DFT results

tetragonal SmNiRuGe<sub>2</sub> [I-4m2, No. 119], external pressure of 3 GPa by PET-OMat-S (machine-learned potential) → atomic volume 17.0 A^3/atom
tetragonal HfSnO<sub>4</sub> [P-4m2, No. 115], external pressure of 3 GPa by DFT (r2SCAN) → atomic volume 11.1 A^3/atom
monoclinic Cu<sub>4</sub>HfZrSe<sub>6</sub> [Pm, No. 6] by r2SCAN+D3(BJ) → atomic volume 21.3 A^3/atom
trigonal HgZnSSe [P3m1, No. 156] by DFT (r2SCAN) → atomic volume 24.4 A^3/atom